At the RPBE ΔSCF on r²SCAN+rVV10 geometries level, a Cl atom (in Cl3Mo; bonded to Mo) of the adsorbed product of the step MoCl4* → MoCl3* + Cl* (earlier: MoCl5 dissociates at its bond to Cl) on bare Co(0001) (coverage 1.19 per nm²) (remark: its lab check passed, but had no case like this; the product may have lower forms) shows a core-level Cl 2p3/2 binding energy (from the Fermi level, calibrated to one measured line) of 198.36 eV. According to rev-vdW-DF2, the reaction Si2H6* + Cl* → SiH3SiH2* + HCl* on Si-terminated MnP-type RhSi(011) (axes b < a < c) (remark: not checked against measurements; an adsorbate has partly split) has a reaction energy (each species adsorbed separately) of 0.22 eV.